First-principles data

[DFT (r2SCAN)] monoclinic (P21/c) ZrO2 with Sn on 6.25% of the cation sites, clamped to the polar phase's (111) plane at +2% biaxial strain, in its own lowest orientation, one quasi-random Zr30Sn2O64 cell (remark: not checked against measurements): mean static dielectric constant at fixed strain = 21.3, static permittivity normal to the film at fixed strain, with its long axis at about 55° to the film's normal, its twofold axis at about 55° to the film's normal and the normal within its obtuse angle = 21.9, mean high-frequency relative permittivity = 4.98, lowest principal static dielectric constant at constant strain = 17.8, ε2^S (static, ε1^S ≤ ε2^S ≤ ε3^S, principal values) = 22.5, largest principal static relative permittivity ε^S = 23.5
[r2SCAN+rVV10] Na2Si2O5 with an amorphous structure, reaction Na-O + H2 → Na-H + H-O of one molecule with one Na-O bond, mean value for 2 representative bonds (remark: barely checked against measurements; a learned potential made the glass; probably about 0.2 eV too low, to judge by coupled cluster on molecules; the search is unsure in glasses with a metal; many such bonds gave no path; at some sites the attacked bond doesn't fully break; at some sites it includes a lasting rearrangement of the glass): transition-state energy relative to the gas-phase molecule and pristine glass = 1.68 eV
[RPBE//rev-vdW-DF2] (CH3)2NNH2* → CH3N(CH2)NH2* + H* step on the (111) facet of Rh precovered with 1.3 hfac per nm², 1.57 nm² cell, hfac: hexafluoroacetylacetonate: activation barrier relative to the adsorbed reactant = 0.99 eV
[DFT (r2SCAN)] amorphous In-Ga-Zn oxide (In:Ga:Zn = 1:3:6), O atom (bonded to 2 Ga and 1 Zn; 2.70 Å from the defect) at an O vacancy holding one H (charge +1; as H on metal; the missing O was bonded to 1 Ga and 3 Zn; nearest metals Zn at 1.6 Å, Ga at 2.3 Å, Zn at 2.5 Å, Ga at 3.0 Å and Zn at 3.2 Å) (remark: such values missed their lab check; a learned potential made the glass): ¹⁷O quadrupolar coupling constant C_Q = 6.19 MHz, electric field gradient asymmetry parameter = 0.09
[DFT (r2SCAN)] near-interface V_N, SiO2 on the polar faces of Al0.25Ga0.75N, in Al0.25Ga0.75N, 1.3 Å from the metal-polar Al0.25Ga0.75N(0001)/SiO2 interface (no. 1) (remark: one site in one model; shallow levels aren't counted; the defect moves or rebonds away from this site): equilibrium charge state with EF = E_VBM of Al0.25Ga0.75N = 3 e
[TASK on r2SCAN geometries] α-phase Ga2O3 (space group R-3c) with 3.12% of the Ga atoms replaced by Zr (1.3×10²¹ cm⁻³), periodically repeated neutral dopants, lattice constants fixed at the undoped r2SCAN values, no SOC (remark: not checked against measurements): band velocity at the Fermi surface normalized to the undoped band's (corrected for the dopant array's band folding) = 0.89, Bloch spectral weight of the unfolded band at the Fermi level EF = 86 %, Zr character of the band at the Fermi surface = 6.7 %, Fermi-surface band character from the original atom on the dopant site, before substitution = 1.7 %
[r2SCAN+rVV10] hydroxylated α-cristobalite SiO2(101) with 4.9 single silanols per nm², reaction O-SiMe3* + Ta(NMe2)5 → O-Ta(NMe2)4* + SiMe3(NMe2) (inhibitor's displacement; following O-H* + SiMe3(NMe2) → O-SiMe3* + HNMe2; the grafted Si is bonded to one O of the surface), 1.63 nm² surface cell (remark: the saddle covers only part of the step): transition-state interatomic distance of the Ta–O bond made in the reaction = 5.30 Å, transition-state interatomic distance of the Si–N bond made in the reaction = 1.95 Å, TS bond length of the Si–O bond that is cleaved = 2.79 Å, TS bond length of the Ta–N bond that is cleaved = 2.29 Å, lower bound on the magnitude of the imaginary frequency at the transition state = 36 cm⁻¹
[HSE06 (partly with r2SCAN force constants) + T-matrix and Boltzmann transport] 3C-CSi, chlorine-for-carbon substitution (Cl_C), 1 × 10²⁰ cm⁻³ defects in the +2 charge state, 1 unpaired electron each, excluding scattering by free carriers (remark: the same calculation in r2SCAN missed its lab check on dopants that give free carriers; the defect's scattering is probably a little low; leaves out scattering by the defect's spin or reorientation; from a small supercell, whose images affect the defect strongly): mean defect scattering rate of 2 THz phonons = 0.20 ns⁻¹, mean defect scattering rate of 3 THz phonons = 1.3 ns⁻¹, mean defect scattering rate of 4 THz phonons = 6.8 ns⁻¹, mean defect scattering rate of 6 THz phonons = 230 ns⁻¹, mean defect scattering rate of 8 THz phonons = 150 ns⁻¹, mean defect scattering rate of 12 THz phonons = 97 ns⁻¹
[r2SCAN+rVV10] dimerized Si(100) (2×1) with a monolayer of F, one on each dimer atom, C atom (in C2H5; bonded to 3 H and C) of reacted AlEt3 (split into C4H10AlF (with F from the slab, on F) and C2H5 (on Si)), 0.85 nm⁻² coverage (remark: other products may be lower): r(C-H) = 1.09 Å, bond length d(C-C) = 1.53 Å, z − z(top heavy atom of the adsorbate-free surface) = 1.3 Å
[detailed balance with unit sticking on optB88-vdW//rev-vdW-DF2] PH3* on Al/Ru-terminated RuAl(110) (remark: the same calculation in rev-vdW-DF2 missed its lab check on binding energies; some starts fell apart, so it may be short-lived): base-10 logarithm of the desorption rate constant in s⁻¹ at 200 °C = -1.5, base-10 logarithm of the desorption rate constant in s⁻¹ at 300 °C = 1.4, base-10 logarithm of the desorption rate constant in s⁻¹ at 400 °C = 3.4
[transition-state theory on PBEsol with r2SCAN+rVV10's prefactor] single Ag adatom on clean GaAs(110) (remark: the same calculation in r2SCAN+rVV10 missed its lab check on barriers): jump rate per path in the next-easiest direction after the easiest at 25 °C = 0.016 s⁻¹, jump rate per path in the next-easiest direction after the easiest at 100 °C = 9.8 s⁻¹, jump rate per path in the next-easiest direction after the easiest at 250 °C = 15000 s⁻¹, jump rate per path in the next-easiest direction after the easiest at 400 °C = 890000 s⁻¹
[RPBE on r2SCAN geometries] Zr at an Ta site in a-Ta75Si25, mean of the per-site values (remark: not checked against measurements; a learned potential made the glass; only 1 site gave a value; sites were chosen for an easy hop of the host's atom): E_bind to an adjacent Ta vacancy (> 0 for attraction) = 0.40 eV, Em (hop into adjacent Ta vacancy) = 0.59 eV, Ea(vacancy hop) − Ea(Ta self-hop), from barrier difference minus vacancy binding = -0.59 eV